Computed values

free-standing (100) slab of polar orthorhombic (Pca21) Hf0.5Zr0.5O2 with 6 cation layers, polar axis c, Hf and Zr in alternate planes, 1×2 cell, bare, doped with 2 Sc for Hf and 1 O vacancy per 51 Å² cell, dopants in the middle layers
functional: r2SCAN+rVV10
remark: not checked against measurements; the doped film is only metastable; includes a rearrangement of a face
solution energy (taking up bixbyite Sc2O3 and giving off monoclinic HfO2): 0.610 eV per Sc